Q: What does DFT-PBEsol give for In2Al2As2BiSb [Pmm2, no. 25] (1/1 SL)?
A: The average distance between Bi and its 4 nearest neighbours is 2.769 angstrom.